Computed values

Measurements on bulk ZnTe (F-43m) find a band gap of 2.26 eV (298 K).
Q: What does DFT-HSE06 give for ZnTe (11-20) [P6422] (11.4 Å film)?
A: The calculated band gap is 1.2 eV.

Task: estimate the OFR2 result for HgBi2 [P-3m1].
Answer: calculated band gap 0.0 eV

Task: estimate the vdW-DF-cx result for Al2Pd8Hf [Immm].
Answer: calculated band gap 0.0 eV

Task: estimate the DFT-PBEsol result for Al2GaB2N5 [Imm2].
Answer: calculated band gap 2.6 eV

Q: What does DFT-HSE06 give for Ni4Pt5 [C2/m]?
A: The calculated band gap is 0.0 eV.

Q: What does BEEF-vdW give for CuCoZrSi2 [F222]?
A: The calculated band gap is 0.0 eV.

Q: What does HSE03 give for GeSi5 (010) [P21/m] (7.7 Å film, hydrogen-capped)?
A: The calculated band gap is 1.7 eV.

Task: estimate the DFT-HSE06 result for Mo4Zr3HfSi4 [Pm].
Answer: calculated band gap 0.0 eV

Q: What does vdW-DF2 give for TaLaO4 (001) [I41/a] (11.5 Å film)?
A: The calculated band gap is 4.3 eV.

Q: What does DFT-PBEsol give for GaTi3C (101) [P4/mbm] (11.8 Å film)?
A: The calculated band gap is 0.0 eV.

Q: What does HISS give for Al2Y6C (111) [Fm-3m] (22.1 Å film)?
A: The calculated band gap is 0.0 eV.

Task: estimate the DFT-HSE06 result for the (11-20) surface of Ti4InSbN2 [P-6m2] (7.9 Å film).
Answer: calculated band gap 0.0 eV

Q: What does DFT-PBEsol give for Cu5Pd2Rh [I4/mmm]?
A: The calculated band gap is 0.0 eV.

Task: estimate the DFT-HSE06 result for the (001) surface of Pd2AuCu2 [C2/m] (4.3 Å film).
Answer: calculated band gap 0.0 eV

Q: What does HSEsol give for Co4LaCaP4 (101) [P4/mmm] (3.5 Å film)?
A: The calculated band gap is 0.0 eV.

Q: What does DFT-PBEsol give for the (11-20) surface of HfNi2As2 [P-3m1] (5.9 Å film)?
A: The calculated band gap is 0.0 eV.

Task: estimate the HSE03 result for NiY2Si2 [C2/m].
Answer: calculated band gap 0.0 eV

Task: estimate the DFT-PBEsol result for the (10-10) surface of RuIr2Co2 [P-3m1] (4.6 Å film).
Answer: calculated band gap 0.0 eV

Q: What does DFT-HSE06 give for TcCs2Br4I2 (100) [I4/mmm] (3.9 Å film)?
A: The calculated band gap is 0.0 eV.

Q: What does HISS give for Cu5Ni2 [Immm]?
A: The calculated band gap is 0.0 eV.

Q: What does DFT-r2SCAN give for a (100) slab of TiSiSb (about 9 Å thick (on the ordered crystal's own axes))?
A: The calculated band gap is 0.0 eV.

As measured, bulk Pt2SrAs2 (incommensurate orthorhombic variant of CaBe2Ge2 type) has a band gap of 0 eV (a metal, no gap).
Task: estimate the DFT-HSE06 result for Pt2SrAs2 (010) [P21/c] (4.5 Å film).
Answer: calculated band gap 0.0 eV

Q: What does DFT-HSE06 give for a (001) slab of Ir2Cr (about 8 Å thick ({0001} on the underlying hexagonal axes))?
A: The calculated band gap is 0.0 eV.

Q: What does DD-RSH-CAM give for Bi2SrLi4 [C2/m]?
A: The calculated band gap is 0.9 eV.